DFT results

vdW-DF-C09 predicts that MgYCu2Si2 (P-3m1) (remark: doubtful: it includes the strain energy of another functional's geometry) has an enthalpy of formation of -0.48 eV per atom.
LDA gives CdHgZn2S4 (I-4) a computed E_g (direct) of 0.794 eV.